DFT results

According to RPBE on r²SCAN geometries, the recoil ejection of HfCl from the surface of amorphous HfO2 with 6.7 OH per nm², then modified (OH replaced by Cl: 6.7 per nm²) (kick along the outward normal to the group HfCl as a whole with ligands that it shared with its neighbours, which has 3 Hf-O, 3 Hf-Cl and 1 Cl-Hf bonds to the surface and whose Hf lies 3.66 Å below the highest atom, 1.19 nm² cell at 0 K) (remark: not checked against measurements; a learned potential made the glass) has a frozen-atom removal energy (to take neutral HfCl far away with every atom frozen) of 16.47 eV.